First-principles data

Formula; Symmetry; Method; Modulus of elasticity in shear [GPa]; E [GPa]
Zn2Ga2O5; Cmcm; r2SCAN meta-GGA; 32; 83